Simulation summary

## YRh₄P₃ in P4/mmm
r2SCAN+SOC results
mean density of states in a window of roughly ±0.2 eV centred on E_F: 0.422 states/eV per atom